Simulation summary

r2SCAN+rVV10 run on InAlS2 (I4/mcm), (110) surface finished: ionization potential = 5.16 eV
DFT (r2SCAN) run on InGa₂F₉ (P321) finished: bulk modulus = 29 GPa
r2SCAN+rVV10 run on nickel chromate (Cmcm) finished: formation energy = -1.69 eV per atom
DFT (r2SCAN) run on LaAg₂AlS₄ (I222) finished: density = 4.89 g/cm³, energy above competing phases = 58 meV/atom, cohesive energy = 4.36 eV/atom
DFT (PBEsol) run on ScGe₂Te₂ (R3̄m), (0001)-oriented surface finished: surface energy = 0.06 J/m²
DFT (r2SCAN) run on Ta3Ru (Pm-3n) finished: shear modulus = 102 GPa, Young's modulus = 268 GPa
DFT (PBEsol) run on Ir₂PtGe₇ (I4/mmm), compare: mixture finished: volume in PBEsol = 16.82 Å³ per atom, formation energy in PBEsol = -0.269 eV per atom
r2SCAN+rVV10 run on In2Se (P-3m1) finished: shear modulus = 18 GPa, Young's modulus = 46 GPa
DFT (r2SCAN) run on LiMg₂Al₂PTe₄ (P2₁) finished: volume = 29.1 Å³ per atom
DFT (r2SCAN) run on Li₂Ca₂IF₅ (P4/nmm) finished: bulk modulus = 32 GPa
DFT (LDA) run on Ta₄SeS (P4/nmm) finished: density = 13.57 g/cm³, energy above competing phases = 18 meV/atom, states at Fermi level = 0.60 per eV per atom
DFT (r2SCAN) run on Hf₂Ti₆N₇ (Fm3̄m) finished: formation energy = -1.83 eV per atom
DFT (r2SCAN) run on Cu2ReO5 (P-1) finished: bulk modulus = 33 GPa
DFT (r2SCAN) run on Ta₂OsAu (P4/nmm) finished: energy above competing phases = 58 meV/atom, states at Fermi level = 0.65 per eV per atom
DFT (PBEsol) run on Re3Al2Si4 (C2/m) finished: density = 10.10 g/cm³, energy above competing phases = 59 meV/atom, states at Fermi level = 0.28 per eV per atom
DFT (r2SCAN) run on Rb3LiO2 (C2/m) finished: density = 3.80 g/cm³, energy above competing phases = 39 meV/atom, cohesive energy = 2.84 eV/atom
r2SCAN+rVV10 run on Ga₇As₅Se₃ (P2₁3) finished: density = 5.25 g/cm³, energy above competing phases = 12 meV/atom, cohesive energy = 3.49 eV/atom
DFT (PBEsol) run on Sc2Te3 (P21/m) finished: shear modulus = 21 GPa, Young's modulus = 51 GPa
NEVPT2 run on magnesium hafnate (R3̄) finished: energy of Ni²⁺'s ³T2 band = 0.92 eV, energy of Ni²⁺'s ³T1(F) band = 1.56 eV, energy of Ni²⁺'s ³T1(P) band = 3.19 eV
r2SCAN+rVV10 run on K4HgCdTe2 (R-3m), (01-15) surface (remark: perhaps lowered by a distortion) finished: surface energy = 0.29 J/m²
r2SCAN+rVV10 run on Ce2Y2O7 (Fd-3m) finished: shear modulus = 77 GPa, Young's modulus = 201 GPa
r2SCAN+rVV10 run on AsP₁₄S₂ (Pc) finished: volume = 21.4 Å³ per atom
DFT (r2SCAN) run on TaNb (P42/mmc), (221) surface finished: work function = 3.77 eV
DFT (r2SCAN) run on TiVB₃ (Cmcm) finished: density = 5.02 g/cm³, energy above competing phases = 21 meV/atom, cohesive energy = 6.58 eV/atom, states at Fermi level = 0.15 per eV per atom